formula & symmetry & system & method & remark & highest phonon wavenumber at q = 0 (without LO–TO splitting) [cm^-1] \\
\hline
barium copper silver oxide (Ba₂Cu₃AgO₄) & C2/m, #12 & under an applied pressure of 4.5 GPa & DFT-PBEsol & without LO-TO splitting & 645 \\